PdAu4SnAs2 [Immm] / GGA-PBEsol / volumetric mass density 12.81 g/cm3 / average nearest-neighbor distance 2.660 Å / lattice parameter a 4.172 Å / unit-cell parameter b 5.642 Å / cell length c 12.81 Å / mean Au–neighbor distance (9 nearest neighbors) 2.840 Å
F10NiPd [P-1, no. 2] / rev-vdW-DF2 / volumetric mass density 4.032 g/cm3 / average nearest-neighbor distance 1.836 Å / lattice parameter a 4.871 Å / unit-cell parameter b 5.022 Å / cell length c 7.060 Å / mean Pd–neighbor distance (6 nearest neighbors) 1.897 Å